Computed values

Crystal	Symmetry	Method	Reflectance (450 nm) [%]	Reflectance (550 nm) [%]	Reflectance (633 nm) [%]	Reflectance (650 nm) [%]
RuNb4Ti4	#69	r2SCAN	55	57	58	59
Mg4In4Sn5	I4/m	r2SCAN	85	85	85	85